Simulation summary

Calculations on Si2Cl6 adsorbed on fluorinated bixbyite Y2O3(111), with 3.1 bridging F per nm² (coverage 0.52 per nm², intact) with HSE06-D3//r²SCAN+rVV10 (remark: not checked against measurements; at best metastable, as a reacted form is lower in r2SCAN+rVV10) yield an E_slab+ads − E_slab − E_ads,free of -2.70 eV.